## bixbyite indium oxide, Br_{O}, charge +2, spin 1/2, about C1 symmetry, nucleus: Br with 1 O at 2.36 Å and 4 In at 2.48 to 2.97 Å, part of the defect, 2.36 Å from the atom with the most spin
HSE results
remark: the isotropic part lacks core polarization
principal ⁷⁹Br hyperfine value (smallest in size): 196 MHz
principal ⁷⁹Br hyperfine value (middle in size): 197 MHz
principal ⁷⁹Br hyperfine value (largest in size): 827 MHz